In experiments on Mg3V2O8 (Cmce), the optical gap is 3.85 eV (fundamental absorption boundary, optical absorption). At the G0W0 with the Bethe-Salpeter equation (from r²SCAN) level, Mg₃V₂O₈ (magnesium vanadium oxide) (Cmce) shows a theoretical optical band gap (G0W0-BSE) of 3.87 eV, a lowest zero-momentum exciton energy EX (G0W0/BSE) of 3.87 eV and a theoretical electron–hole binding energy counted in the optical gap E_opt of 2.00 eV.
According to r²SCAN, PrCd₃P₃ (praseodymium cadmium phosphide) (P6₃/mmc) has a rigidity modulus of 35 GPa and a Young's modulus E of 90 GPa.
At the HSE level, ZnGaAlO₄ (zinc gallium aluminum oxide) (Imma) shows a theoretical lowest direct bandgap of 5.18 eV and a theoretical band gap with SOC of 5.10 eV.
At the r²SCAN level, the (130) surface plane of Sc₄O₅ (scandium oxide) (I4/m) (remark: on (130), next to Sc) shows an energy barrier for H₂ dissociation from the molecularly adsorbed state (r²SCAN) of 0.09 eV, a r2SCAN transition-state energy for H₂ dissociation of -0.07 eV and an energy of dissociatively adsorbed H₂ with adjacent fragments, using the r²SCAN functional of -1.22 eV.
As measured, TiO2 (phase not stated) has a cohesive energy of 6.45 eV per atom (heats of formation). As measured, TiO2 (rutile, P42/mnm) has a density of 4.25 g/cm³. At the r²SCAN level, TiO₂ (titanium oxide) (P3₂21) shows a crystal density of 2.46 g/cc, an energy relative to competing phases of 135 meV atom⁻¹ and a cohesive energy of 6.65 eV atom⁻¹.
According to GGA-PBEsol, ordered Cd₀.₅Zn₀.₅Te (I-42d) (compare: elements) has a V0 (PBEsol) of 30.84 Å^3/atom and an E_f (PBEsol) of -0.390 eV atom⁻¹.
At the r²SCAN+rVV10 level, Ge2 Mn1 Se4 (C2/m) shows a rigidity modulus of 15 GPa and a Young's modulus E of 37 GPa.
At the r²SCAN+rVV10 level, Ba3In2O6 (I4/mmm) shows a mean linear thermal expansion coefficient at 300 K within the full quasi-harmonic approximation (r2SCAN) of 12.7 10⁻⁶/K and an absolute ratio of negative- to positive-Grüneisen mode contributions to thermal expansion at 300 K, calculated with r²SCAN of 0.00 %.
At the HSE level, Ag2 Hg1 O4 Si1 (Pmn2₁) shows a theoretical lowest direct bandgap of 1.42 eV and a theoretical band gap with SOC of 1.27 eV.
At the r²SCAN level, BiTa₆₃N₆₄ (bismuth tantalum nitride) (Fm-3m) shows a cell volume per atom of 10.8 Å^3/atom.
At the r²SCAN level, V2Al3 (C2/m) shows a formation enthalpy of -0.28 eV atom⁻¹.
According to r²SCAN+rVV10, Cu2 Se1 Si1 Te2 (Cmc2₁) has a crystal density of 5.69 g/cc, an energy relative to competing phases of 63 meV atom⁻¹ and a cohesive energy of 3.61 eV atom⁻¹.